Calculated properties

When MnSn(PO4)2 [P21/m] is calculated with r²SCAN+U, the highest phonon frequency ω_max is 1283 1/cm, the highest zone-center longitudinal optical phonon frequency is 1281 1/cm, the ⟨ωph⟩ is 483 1/cm, the Debye temperature ΘD based on the mean phonon frequency ⟨ω⟩ is 926 K, the widest gap in the phonon density of states is 183 1/cm and the zero-point energy is 89.8 meV atom⁻¹.
When Cs3IO5 [Cmcm] is calculated with r²SCAN, the highest phonon frequency ω_max is 764 1/cm and the highest zone-center longitudinal optical phonon frequency is 764 1/cm.
We ran r²SCAN+rVV10 on cubic CdCsCl3 and found that its highest phonon frequency ω_max is 301 1/cm, its highest zone-center longitudinal optical phonon frequency is 280 1/cm, its ⟨ωph⟩ is 114 1/cm, its Debye temperature ΘD based on the mean phonon frequency ⟨ω⟩ is 219 K, its widest gap in the phonon density of states is 8 1/cm and its zero-point energy is 21.2 meV atom⁻¹.
We ran r²SCAN on WC-type MoC and found that its highest phonon frequency ω_max is 721 1/cm, its ⟨ωph⟩ is 436 1/cm, its Debye temperature ΘD based on the mean phonon frequency ⟨ω⟩ is 837 K, its widest gap in the phonon density of states is 117 1/cm, its zero-point energy is 81.2 meV atom⁻¹ and its cv at 298 K is 0.319 J/g·K. Measurements on MoC (phase not stated) find a Debye temperature of 620 K.
When AgTeO5N [Pbcn, orthorhombic] is calculated with r²SCAN, the highest phonon frequency ω_max is 1413 1/cm, the ⟨ωph⟩ is 424 1/cm, the Debye temperature ΘD based on the mean phonon frequency ⟨ω⟩ is 814 K, the widest gap in the phonon density of states is 259 1/cm, the zero-point energy is 78.9 meV atom⁻¹ and the cv at 298 K is 0.430 J/g·K.
We ran r²SCAN on SnMgNd2O6 [P2_1/c, monoclinic] and found that its highest phonon frequency ω_max is 660 1/cm, its highest zone-center longitudinal optical phonon frequency is 655 1/cm, its ⟨ωph⟩ is 331 1/cm, its Debye temperature ΘD based on the mean phonon frequency ⟨ω⟩ is 635 K, its widest gap in the phonon density of states is 11 1/cm and its zero-point energy is 61.6 meV atom⁻¹.
We ran r²SCAN on CmCl3 [P6_3/m, hexagonal] and found that its highest phonon frequency ω_max is 263 1/cm, its ⟨ωph⟩ is 156 1/cm, its Debye temperature ΘD based on the mean phonon frequency ⟨ω⟩ is 299 K, its widest gap in the phonon density of states is 17 1/cm, its zero-point energy is 29.0 meV atom⁻¹ and its cv at 298 K is 0.267 J/g·K.
When MnFeOTe [P21/m] is calculated with r²SCAN, the highest phonon frequency ω_max is 546 1/cm, the ⟨ωph⟩ is 214 1/cm, the Debye temperature ΘD based on the mean phonon frequency ⟨ω⟩ is 410 K, the widest gap in the phonon density of states is 122 1/cm, the zero-point energy is 39.8 meV atom⁻¹ and the cv at 298 K is 0.349 J/g·K.
We ran r²SCAN+rVV10 on FeKSe2 [C2/c, monoclinic] and found that its highest phonon frequency ω_max is 312 1/cm, its ⟨ωph⟩ is 142 1/cm, its Debye temperature ΘD based on the mean phonon frequency ⟨ω⟩ is 273 K, its widest gap in the phonon density of states is 16 1/cm, its zero-point energy is 26.5 meV atom⁻¹ and its cv at 298 K is 0.375 J/g·K.
We ran r²SCAN+U on Ca2CoSbO6 [P21/c] and found that its highest phonon frequency ω_max is 727 1/cm, its ⟨ωph⟩ is 341 1/cm, its Debye temperature ΘD based on the mean phonon frequency ⟨ω⟩ is 654 K, its widest gap in the phonon density of states is 38 1/cm, its zero-point energy is 63.4 meV atom⁻¹ and its cv at 298 K is 0.549 J/g·K.
We ran r²SCAN on Ta2BaF12 [P1, triclinic] and found that its highest phonon frequency ω_max is 720 1/cm, its highest zone-center longitudinal optical phonon frequency is 720 1/cm, its ⟨ωph⟩ is 282 1/cm, its Debye temperature ΘD based on the mean phonon frequency ⟨ω⟩ is 542 K, its widest gap in the phonon density of states is 70 1/cm and its zero-point energy is 52.5 meV atom⁻¹.
When GeAsTe [Pnna, orthorhombic] is calculated with r²SCAN+rVV10, the highest phonon frequency ω_max is 286 1/cm, the highest zone-center longitudinal optical phonon frequency is 286 1/cm, the ⟨ωph⟩ is 148 1/cm, the Debye temperature ΘD based on the mean phonon frequency ⟨ω⟩ is 283 K, the widest gap in the phonon density of states is 31 1/cm and the zero-point energy is 27.4 meV atom⁻¹.
We ran r²SCAN on CuAsOSe [P2_1, monoclinic] and found that its highest phonon frequency ω_max is 790 1/cm, its highest zone-center longitudinal optical phonon frequency is 790 1/cm, its ⟨ωph⟩ is 216 1/cm, its Debye temperature ΘD based on the mean phonon frequency ⟨ω⟩ is 414 K, its widest gap in the phonon density of states is 98 1/cm and its zero-point energy is 40.1 meV atom⁻¹.
When IrNiBiO6 [P4_2nm, tetragonal] is calculated with r²SCAN+U, the highest phonon frequency ω_max is 719 1/cm, the ⟨ωph⟩ is 361 1/cm, the Debye temperature ΘD based on the mean phonon frequency ⟨ω⟩ is 692 K, the widest gap in the phonon density of states is 82 1/cm, the zero-point energy is 67.0 meV atom⁻¹ and the cv at 298 K is 0.307 J/g·K.
We ran r²SCAN+rVV10 on Sr2SbH [P4/nmm] and found that its highest phonon frequency ω_max is 992 1/cm, its highest zone-center longitudinal optical phonon frequency is 992 1/cm, its ⟨ωph⟩ is 288 1/cm, its Debye temperature ΘD based on the mean phonon frequency ⟨ω⟩ is 553 K, its widest gap in the phonon density of states is 589 1/cm and its zero-point energy is 53.6 meV atom⁻¹.
We ran r²SCAN on RuHfSr3O7 [I4mm, tetragonal] (remark: has imaginary modes; may be too low, without LO-TO splitting) and found that its highest phonon frequency ω_max is 930 1/cm.
We ran r²SCAN on IrCo7 [Fm-3m, cubic] and found that its highest phonon frequency ω_max is 281 1/cm, its ⟨ωph⟩ is 193 1/cm, its Debye temperature ΘD based on the mean phonon frequency ⟨ω⟩ is 370 K, its widest gap in the phonon density of states is 0 1/cm, its zero-point energy is 35.9 meV atom⁻¹ and its cv at 298 K is 0.306 J/g·K.
We ran r²SCAN+rVV10 on ZrMnBa2Se5 [Cmc2_1, orthorhombic] and found that its highest phonon frequency ω_max is 270 1/cm, its ⟨ωph⟩ is 126 1/cm, its Debye temperature ΘD based on the mean phonon frequency ⟨ω⟩ is 242 K, its widest gap in the phonon density of states is 8 1/cm, its zero-point energy is 23.5 meV atom⁻¹ and its cv at 298 K is 0.265 J/g·K.
When MnCuO3 [P-1, triclinic] is calculated with r²SCAN+U (remark: may be too low, without LO-TO splitting), the highest phonon frequency ω_max is 697 1/cm.
When UCdSr2O6 [P2_1/c, monoclinic] is calculated with r²SCAN, the highest phonon frequency ω_max is 718 1/cm, the ⟨ωph⟩ is 268 1/cm, the Debye temperature ΘD based on the mean phonon frequency ⟨ω⟩ is 515 K, the widest gap in the phonon density of states is 46 1/cm, the zero-point energy is 49.9 meV atom⁻¹ and the cv at 298 K is 0.340 J/g·K.
When FeGeOTe [P212121] is calculated with r²SCAN (remark: has imaginary modes; may be too low, without LO-TO splitting), the highest phonon frequency ω_max is 628 1/cm.
When Na2KSb [Fm-3m, cubic] is calculated with r²SCAN+rVV10, the highest phonon frequency ω_max is 191 1/cm, the highest zone-center longitudinal optical phonon frequency is 167 1/cm, the ⟨ωph⟩ is 115 1/cm, the Debye temperature ΘD based on the mean phonon frequency ⟨ω⟩ is 220 K, the widest gap in the phonon density of states is 0 1/cm and the zero-point energy is 21.4 meV atom⁻¹.
We ran r²SCAN on cubic perovskite Rh3YB and found that its highest phonon frequency ω_max is 640 1/cm, its ⟨ωph⟩ is 233 1/cm, its Debye temperature ΘD based on the mean phonon frequency ⟨ω⟩ is 447 K, its widest gap in the phonon density of states is 240 1/cm, its zero-point energy is 43.4 meV atom⁻¹ and its cv at 298 K is 0.267 J/g·K.
When CaLaAuTe3 [Cmcm] is calculated with r²SCAN+rVV10, the highest phonon frequency ω_max is 185 1/cm, the highest zone-center longitudinal optical phonon frequency is 185 1/cm, the ⟨ωph⟩ is 95 1/cm, the Debye temperature ΘD based on the mean phonon frequency ⟨ω⟩ is 183 K, the widest gap in the phonon density of states is 0 1/cm and the zero-point energy is 17.7 meV atom⁻¹.